According to r2SCAN, hexagonal ordered ScTe0.5Se0.5 (space group #187) has a calculated density of 5.335 g/cc, a nearest-neighbor distance averaged over all atoms of 2.816 angstrom, a unit-cell edge length a of 3.948 angstrom, a c-axis length of 6.837 angstrom and a minimum Sc–neighbor distance d_min of 2.780 angstrom.
At the PBEsol level, orthorhombic Mg2Cu2Al (space group #71) (on the lattice of Mg2Pd2Al) shows a total EPC strength λ of 0.344 and an electronic mean free path ℓ at 300 K of 15.20 nm.
According to HSE06, LaAgZnAl2 (space group I-4m2) has a V/N of 21.0 A^3/atom.
According to r2SCAN, cubic ordered Mg0.25Cd0.75PtIn (space group #215) has a N(E) within ~0.4 eV of EF of 0.403 states/eV per atom, a highest zone-center phonon frequency of the computed cell of 234.5 cm⁻¹ and a mixing enthalpy with respect to F-43m MgPtIn and F-43m CdPtIn of -2.715 meV/atom.
At the PBEsol level, MoRh2Zn (space group P4/mmm) shows a min. optical phonon freq. at Γ (imag. as negative) of 139.3 cm⁻¹, a phonon-limited basal-plane resistivity at 300 K of 10.82 μΩ-cm, a 300 K lattice-scattering resistivity along c of 10.72 μΩ-cm, a total EPC strength λ of 0.434 and an electronic mean free path ℓ at 300 K of 8.551 nm.
According to r2SCAN, Ga5AlN2P4 (space group P3m1) (+1.6% biaxial strain in the (11-20) plane) has a unit-cell edge length a of 3.683 angstrom, a c-axis length of 18.20 angstrom, a calculated density of 4.153 g/cc, a nearest-neighbor distance averaged over all atoms of 2.172 angstrom, a shortest bond length from P to its first coordination sphere of 2.298 angstrom and a d_max from P to its first coordination shell of 2.389 angstrom.
According to r2SCAN, tetragonal ScSi2NbO8 (space group #119) has a Debye temperature from elastic wave velocities of 783.2 K.
At the r2SCAN-L level, orthorhombic Ni5Ag (space group #65) (on the lattice of Ni5In) shows a magnetization M of 0.50 μ_B/atom.
According to r2SCAN, orthorhombic WRuRhPt (space group #47) has a V/N of 14.5 A^3/atom.
At the PBEsol level, In5NP4 (space group R3m) shows a min. optical phonon freq. at Γ (imag. as negative) of 36.29 cm⁻¹.
At the r2SCAN level, tetragonal Ag2ZnSiTe4 (space group #82) shows a calculated density of 5.693 g/cc, a nearest-neighbor distance averaged over all atoms of 2.618 angstrom, a unit-cell edge length a of 6.334 angstrom, a c-axis length of 11.92 angstrom and a mean separation ⟨d⟩ between silver and its 4 closest neighbors of 2.793 angstrom.
At the r2SCAN+rVV10 level, cubic HfPdCuGa (space group #216) shows a formation enthalpy of -0.53 eV/atom.
According to HSE06, LaCuAl2Ga (space group I4mm) (+1.5% biaxial strain in the (001) plane) (remark: without LO-TO splitting) has a highest-frequency Γ mode without LO–TO splitting of 280 cm⁻¹.
According to LDA, tetragonal Ca2SeH2 (space group #139) has a Debye temperature from elastic wave velocities of 420.7 K.
According to r2SCAN, ScTe (space group P63/mmc) (-0.8% biaxial strain in the (0001) plane) has a N(E) within ~0.2 eV of EF of 0.595 states/eV per atom, a strain energy per atom of 0.866 meV/atom and a direction-averaged in-plane stress σip (positive for tension) of -0.700 GPa.
At the r2SCAN level, tetragonal ScNbV2P2 (space group #107) shows a V/N of 14.6 A^3/atom.
According to DD-r2SCANH, orthorhombic Cs2PdSe2 (space group #71) has a calculated Eg (direct) of 2.548 eV.
At the TASK level, tetragonal K2HfBrI5 (space group #107) (remark: doubtful) shows an electron band mass of 1.28 m_e.
At the AM05+SOC level, tetragonal Hf3Ni2Ga (space group #123) shows a N(E) within ~0.2 eV of EF of 0.793 states/eV per atom.
At the MS-B86bl level, trigonal BaSi2 (space group P-3m1) shows a N(E) within ~0.4 eV of EF of 0.271 states/eV per atom.
According to MACE-MPA-0+D3(BJ) (machine-learned potential), orthorhombic BiF3 (space group #63) has a min. optical phonon freq. at Γ (imag. as negative) of 43.92 cm⁻¹.
At the r2SCAN level, rhombohedral ordered Cd0.5Zn0.5In2O4 (space group #160) (+1.6% biaxial strain in the (0001) plane) shows a calculated energy band gap of 0.91 eV.
According to N12-SX, cubic K4AuCl3 (space group #221) has an electron band mass of 0.63 m_e.
At the PBEsol level, Na3Li3H4At2 (space group C222) shows an ε∞ (isotropic average) of 4.491 and a long-wavelength refractive index n∞ averaged over polarisation directions of 2.119.